Calculated properties

NiMo₇ (space group No. 123) was studied in MACE-MPA-0 (machine-learned potential), where its lowest zone-center optical phonon frequency (negative if imaginary) equals 90.49 cm⁻¹.
Within PET-MAD-S 1.6 (machine-learned potential), Pt₂SbN₃ (space group No. 4) (remark: doubtful: it relaxed to a cell whose proportions differ from the given one's by over 8%) is found to have a GH of 36.41 GPa, a Hill Young's modulus EH of 96.63 GPa, a Poisson's ratio (Hill) of 0.327, an isotropic aggregate VP of 3.740 km s⁻¹, a polycrystalline shear wave velocity of 1.896 km s⁻¹ and a Debye temperature derived from elastic moduli of 255.8 K.
AuLi₂ (space group No. 71) was studied in PET-OMat-S (machine-learned potential), where its average volume per atom equals 15.4 Å³/atom.
Within PBEsol+DMFT, FeAu₄Cu₃ (space group No. 47) is found to have a largest long-lived d-shell local moment in the paramagnetic state of 2.673 μ_B and a largest equal-time local magnetic moment of any d shell of 2.801 μ_B.
TaAlW₂Mo₂ (space group No. 139) was studied in EAM (force field), where its average volume per atom equals 16.5 Å³/atom.
Co₃Al₂ (space group No. 123) was studied in rSCAN, where its calculated Eg equals 0.00 eV.
Within GGA-PBEsol, Ta₂W₃ (space group No. 139) is found to have a density of states within about 0.2 eV of the Fermi energy of 0.493 states/eV per atom, a GH of 113.8 GPa, a Hill Young's modulus EH of 300.2 GPa, a second-order elastic constant C11 of 459.3 GPa, a second-order elastic constant C12 of 180.0 GPa and a second-order elastic constant C13 of 191.1 GPa. As measured, Ta0.4W0.6 (alloy, Im-3m) has a Young's modulus of 290 GPa (polycrystal, powder metallurgy, read from smoothed curve).
ZnSiSe (space group No. 156) was studied in PET-MAD-S 1.6 (machine-learned potential) (remark: without LO-TO splitting), where its highest-frequency Γ mode without LO–TO splitting equals 312 cm⁻¹.
Within HSE06 hybrid DFT, ordered AlAs₀.₇₅Sb₀.₂₅ (space group No. 115) is found to have a median optical excitation energy of 5.017 eV.
Within GGA-PBEsol, Y4IrS3 (space group Cmmm) is found to have a formation energy of -1.74 eV per atom.
Within SCAN+rVV10, LaYFe₂CGe₂ (space group No. 8) ([100] axis strained uniaxially by +1%) is found to have a density of states within about 0.2 eV of the Fermi energy of 0.493 states/eV per atom.
Within SG4, Nb₂Hf₂C₃ (space group No. 160) is found to have a density of states within about 0.2 eV of the Fermi energy of 0.408 states/eV per atom.